DFT results

Within DFT-r2SCAN, In2Ba7Se6F8 (C2/m) is found to have a calculated E_g of 1.7 eV.
Within DFT-r2SCAN, IrSc3O (Cmcm) is found to have an elongation of the equilibrium morphology of 1.12, a flatness of the equilibrium crystal shape of 1.058, a percentage of total facet area from the dominant form in the equilibrium morphology of 26 %, a mean surface energy of the equilibrium morphology of 1.40 J/m2, a formation energy of a 5 nm nanoparticle of -1.602 eV/atom and a sphericity of the Wulff shape of 0.95.
OsGdSr2O6 (C2/m) was studied in DFT-r2SCAN, where its shear modulus of elasticity equals 56 GPa and its Young modulus equals 149 GPa.
Within DFT-r2SCAN, Sn at infinite dilution in MoB3 (molybdenum triboride) (R-3m) is found to have a dissolution energy of tin of 4.59 eV, a solution energy of Sn at the solubility limit of 4.59 eV and a Sn impurity relaxation volume Ω_rel of 7.0 Å^3.
Within r2SCAN+U, a calcite-type vanadium(III) borate(10-14) slab is found to have an ionisation energy of 5.8 eV.
Within r2SCAN+rVV10, SnXe7I8F56 (C2/m) is found to have a ΔH_f of -1.5 eV/atom.
Within DFT-HSE06, Th2CeO6 (Immm) is found to have a calculated direct gap E_g^dir of 3.51 eV.
a Cu2DyGe2(104) slab (I4/mmm) was studied in DFT-PBEsol, where its surface energy per unit area equals 1.2 J/m2.
Interstitial N in LiIrGa2 (Fm-3m) was studied in DFT-r2SCAN (remark: sensitive to the k-mesh), where its binding energy of an extra nitrogen atom to the host lattice equals -1.13 eV.
a TaSn7Ag16Te8S16(100) slab (P1) was studied in r2SCAN+rVV10, where its surface energy per unit area equals 0.4 J/m2.
Within r2SCAN+rVV10, Ag2GeS3 (Cc) is found to have a magnetic moment per atom of 0.0 μB per atom.
IrBiO4 (P2_1/c) was studied in r2SCAN, harmonic, where its lowest zone-centre optical mode frequency calculated with r2SCAN (negative if imaginary) equals 58 cm-1, its frequency of the top phonon branch at Γ at the r2SCAN level, ignoring LO-TO splitting equals 674 cm-1, its lowest phonon frequency at cell-doubling wave vectors from r2SCAN (negative values denote imaginary modes) equals -8 cm-1 and its highest frequency in the r²SCAN phonon dispersion equals 676 cm-1.
ordered Hg0.8Cd0.2Se (I-4m2) was studied in r2SCAN+rVV10, where its average volume per atom equals 29 Å3/atom.
Within DFT-HSE06, CrInCaSe4 (Imma) is found to have a calculated direct gap E_g^dir of 1.79 eV and a calculated band gap in the presence of spin-orbit coupling of 1.78 eV.
MgTm2Se4 (Fd-3m) was studied in r2SCAN+rVV10 (remark: 4f moments left out), where its magnetic moment per atom equals 0.0 μB per atom.
RuTcHf2 (Fm-3m) (NM calculation) was studied in DFT-r2SCAN, where its ρ equals 13.62 g/cc, its cohesive energy E_c equals 7.02 eV/atom and its electronic DOS g(E_F) equals 0.537 per eV per atom.
a Ti3ScN4(01-18) slab (R-3m) was studied in RPBE (remark: on (01−18), next to N, Sc and Ti), where its dissociative adsorption barrier of gas-phase N2 (RPBE) equals 3.80 eV, its DFT-RPBE N2 dissociation barrier relative to the adsorbed molecule equals 3.88 eV, its RPBE transition-state energy for N2 dissociation equals 3.799 eV and its RPBE energy of N2 fragments coadsorbed on neighboring sites equals 2.85 eV.
HfIr2 (Cmmm) was studied in DFT-r2SCAN, where its K_0 equals 264 GPa.
Within RPBE, a Sn6Co4Gd(101) slab (I-42m) is found to have a RPBE molecular adsorption energy of H2O of -0.73 eV.
Within r2SCAN+rVV10, monoclinic ScOF (P21/c) is found to have an elongation of the equilibrium morphology of 1.001, a flatness of the equilibrium crystal shape of 1.27, a percentage of total facet area from the dominant form in the equilibrium morphology of 44 %, a mean surface energy of the equilibrium morphology of 1.10 J/m2, a formation energy of a 5 nm nanoparticle of -4.025 eV/atom and a sphericity of the Wulff shape of 0.89.
Within the study of doping limits (r2SCAN+rVV10, against HSE06's band edges), SnCdCu2Se3S (Cm) is found to have an E_C − E_F at the n-type doping limit of 0.13 eV and a p-type pinning energy relative to the VBM of 0.08 eV.
Within r2SCAN+rVV10, HgSr2Li (Amm2) is found to have a shear modulus of elasticity of 9 GPa and a Young modulus of 23 GPa.
The (110) surface of SrCa3O4 (Pm-3m) was studied in DFT-r2SCAN, where its surface energy per unit area equals 1.1 J/m2.
Sn3In4O12 (P-1) was studied in r2SCAN+rVV10, where its average volume per atom equals 12 Å3/atom.
Au2GeO3 (P2_12_12_1) was studied in DFT-r2SCAN, where its energy of the next band above the CBM at the same k-point, relative to the CBM equals 0.00 eV, its smallest energy separation to the next band among states near the valence band maximum equals 0.00 eV, its minimum eigenvalue of the hole effective-mass tensor equals 1.29 m_0, its largest principal effective mass of holes equals 4.49 m_0, its absolute VBM offset between spin channels equals 0.00 eV and its vertical energy spacing from the valence band edge to the next band below equals 0.10 eV.
Within DFT-HSE06, Ta2Zn4O9 (P-3c1) is found to have a magnetic moment per atom of 0.0 μB per atom.
Within r2SCAN, against HSE06's band edges, hydrogen at an interstitial site in Ga2Ag2Se3S (C2) is found to have a donor transition level below the conduction band minimum of 0.21 eV, a depth of the defect's deepest level from the nearer band edge of 0.21 eV, an acceptor energy level E_A measured from the top of the valence band of 1.44 eV and a defect formation energy of interstitial hydrogen in the +1 charge state for E_F at the top of the valence band of 0.53 eV.
ordered InSe0.5S0.5 (Pmn2_1) was studied in DFT-HSE06, where its calculated E_g equals 1.6 eV.
AgCu (P4/nmm) was studied in DFT-r2SCAN, where its shear modulus of elasticity equals 30 GPa and its Young modulus equals 84 GPa.
Within DFT-r2SCAN, C15 Pd2Ca is found to have a shear modulus of elasticity of 40 GPa and a Young modulus of 105 GPa.
HgIn4As4Se (R3m) was studied in r2SCANh, where its calculated E_g equals 0.4 eV.
B19 IrW was studied in r2SCAN, Reuss's bound at 300 K, where its bulk modulus (Reuss bound) at room temperature calculated with r²SCAN equals 349.1 GPa.